{"formula": "single Pd adatom at a close-packed step on the Ag(100) surface", "xc": "RPBE", "remark": "the same calculation in r2SCAN+rVV10 missed its lab check on metal adatoms", "step-foot adsorption energy, E_ads = E(slab+atom) − E(slab) − E(atom) [eV]": -2.629}